Computed values

According to hybrid DFT (HSE06), Li2Y2SiS6 [Cc] has a ⟨d_NN⟩ (Y site, 4-fold coordination) of 2.690 Å.